First-principles data

formula & space group & system & theory & remark & result \\
\hline
UO2(SO4) & P4122 & - & r2SCAN, of the electrons alone, at long wavelengths & - & refractive index 1.591; birefringence 0.018 \\
SnCu2K6As4 & No. 23 & - & DFT (r2SCAN) & - & energy of formation -0.4 eV/atom \\
cesium hexabromotungstate(IV) & No. 225 & - & time-dependent LDA & - & main peak of electron energy loss by TDDFT 20.6 eV \\
Cs3H3S2 & No. 12 & - & DFT (r2SCAN) & - & energy of formation -0.7 eV/atom \\
silver tetrathiotungstate & No. 121 & - & hybrid DFT (HSE06) & - & computed band gap 2.1 eV \\
MoBa2O4 & No. 139 & - & DFT (r2SCAN) & - & net moment 0.0 μB/atom \\
SnRb2P2 & No. 72 & - & DFT (r2SCAN) & - & volume 34 Å³/atom \\
Ru3ErC & No. 221 & - & DFT (r2SCAN) & - & logarithmic mean energy of the phonons that couple in r2SCAN 21.8 meV; product of λ and the phonons' mean square energy in r2SCAN 153 meV²; depairing current density without defects 0 MA/cm² \\
Li3MgZn2Sb3 & Imm2 & - & hybrid DFT (HSE06) & - & net moment 0.0 μB/atom \\
AlCu2RuSi & No. 123 & - & DFT (r2SCAN) & - & volume 12 Å³/atom \\
c-boron monoarsenide & - & - & DFT (r2SCAN) & - & net moment 0.0 μB/atom \\
NaSiP & No. 160 & - & PBE, averaged at 300 K & - & mean hole mass 0.50 mₑ \\
PbRbSb & No. 44 & - & r2SCAN+rVV10 & - & net moment 0.0 μB/atom \\
TiLiTe2 & No. 164 & - & r2SCAN+rVV10 & the magnetic order is undecided & largest atomic moment 0.92 μB; magnetisation 0.12 T; size of the spin polarisation at Fermi level 99 %; lead of parallel spins over the best other order 2 meV per magnetic atom \\
Pd2SrSi2 & No. 139 & - & DFT (r2SCAN) & - & net moment 0.0 μB/atom \\
yttrium platinum borocarbide & No. 139 & - & DFT (r2SCAN) & - & energy of formation -0.7 eV/atom \\
BaI4 & No. 12 & - & r2SCAN+rVV10 & - & density 4.55 g/cm³; cohesive energy 2.82 eV/atom \\
PbAgO2 & No. 12 & - & DFT (r2SCAN) & - & static permittivity 20 \\
MnRu2Sb & No. 225 & - & DFT-PBEsol & - & mean linear thermal expansion at 300 K in the full quasi-harmonic approximation by PBEsol 8.6 10⁻⁶/K; share of the other modes' expansion at 300 K that stiffening modes cancel, by PBEsol 0.0 % \\
ThSmB4C4 & No. 83 & - & PBEsol, quasi-harmonic to first order & - & mean linear thermal expansion at 300 K by PBEsol 5.1 10⁻⁶/K; mean linear thermal expansion from 300 to 1000 K by PBEsol 6.5 10⁻⁶/K; mean Grüneisen parameter at 300 K by PBEsol 1.19 \\
Zn2Mg3O5 & No. 139 & - & an optimally tuned hybrid with spin-orbit coupling & - & computed band gap 5.3 eV \\
SnIn3CuPt & No. 25 & wavelength: 900, thickness: 10 & PBEsol, for the best-conducting or the mean polarisation & - & energy of the lowest plasmon for the best-conducting or the mean polarisation 12.64 eV \\
Au2Rb & No. 191 & - & r2SCAN+rVV10 & - & width of the clear window above the lowest plasmon 0.15 eV; width of the hyperbolic range of photon energy 0.76 eV; chroma C* 3; lightness L* 61; redness a* 2; yellowness b* -2 \\
Zn2PO4 & No. 2 & - & HSE06, on the structure from r2SCAN, of the electrons alone, at long wavelengths & - & birefringence in HSE06 0.084; refractive index in HSE06 1.691 \\